Calculated properties

MACE-MPA-0 (machine-learned potential) gives monoclinic In8P3As5 (Pm) (Pm order with 33% unlike pairs) an energy relative to the Pm ordering with 46% unlike pairs of 0.459 meV per atom.
DFT (LDA) predicts that orthorhombic Al4AsPSb2 (Pmm2) (Pm order with 62% unlike pairs) (remark: doubtful: it includes the strain energy of another functional's geometry) has an energy relative to the Pm ordering with 46% unlike pairs of 17.27 meV per atom.
DFT-PBE predicts that monoclinic CaCd2ZnO4 (Pm) (Pm order with 62% unlike pairs) has an energy relative to the Pm ordering with 46% unlike pairs of 2.288 meV per atom.
DFT-PBEsol predicts that Mg2CdZnTe4 (Cm) (remark: doubtful: it includes the strain energy of another functional's geometry) has an energy relative to the Pm ordering with 46% unlike pairs of -0.350 meV per atom.